According to r2SCAN meta-GGA, Y3TiNi8 (R3m) has a reflectance (450 nm) of 55 %, a reflectance (550 nm) of 61 %, a reflectance (633 nm) of 66 % and a reflectance (650 nm) of 67 %.
At the GW (G₀W₀@r2SCAN) level, Rb3PtH5 (P4/mbm) shows a calculated band gap of 5.14 eV.
According to r2SCAN meta-GGA, PdGe2 (Fm-3m) has a formation energy of -0.13 eV per atom.
According to r2SCAN+rVV10 shifted to the HSE06 gap, RbPbLaBr6 (P-31c) has a refractive index at 589 nm (across c) of 1.87 and a refractive index at 589 nm (along c) of 1.83.
According to r2SCAN meta-GGA, NbW3Mo4 (Pmmm) has a states at Fermi level with spin-orbit coupling of 0.44 per eV per atom.
According to r2SCAN meta-GGA, K4PbF6 (R-3c) has an electron mass (in the ab plane) of 2.9 m_e and an electron mass (along c) of 2.0 m_e.
At the r2SCAN meta-GGA level, Sc5Rh2Pt (I4/mcm) shows a colour CIELAB (L*) of 77, a colour CIELAB (a*) of 1, a colour CIELAB (b*) of 4 and a colour CIELAB (C*) of 4.
According to r2SCAN meta-GGA, TlSrF5 (C2/c) has a nearest neighbours (Tl–F) of 2.23 Å and a nearest neighbours (Sr–F) of 2.54 Å.